Calculated properties

AuPbBi [F-43m]; DFT (PBEsol) (remark: without LO-TO splitting); highest Γ-point phonon frequency 87 1/cm
tetragonal zircon BiVO4 [I41/amd], +1.5% uniaxial strain along [001]; r2SCAN50; calculated electronic band gap 6.62 eV
IrN2 (iridium nitride) [P21/c], -0.75% uniaxial strain along [100]; r2SCAN meta-GGA; minimum optical phonon frequency ω_min at the Γ point (imaginary modes negative) 177.4 1/cm
Ba-Ni-Li compound BaNi3Li2 [P6/mmm]; DFT (PBEsol); average volume per atom 15.1 Å³/atom